When the V_N–Mg_Al complex in wurtzite aluminium nitride (charge -1, spin 1/2, about Cs symmetry, nucleus: N with 4 Al at 1.88 to 1.90 Å, 1.9 Å from the atom with the most spin, mean of 2 alike) is calculated with HSE, the p-orbital spin population in the atom's PAW sphere is 0.013 electrons.